Ru2Mo (space group No. 187) by DFT (PBEsol) => c-axis resistivity scaling figure of merit (ρ0λ) 8.563 10⁻¹⁶ Ω m²
Ga3InZn2O8 (space group No. 166) by LDA (VWN) (remark: doubtful) => hole eff. mass (directional harmonic avg.) 1.902 m₀
Ta2VCo2Ru (space group C2/m) by r2SCAN+rVV10 => ΔHf -0.22 eV atom⁻¹
PtSe6Br2 (space group P-1) by PBE0 => computed Eg 2.56 eV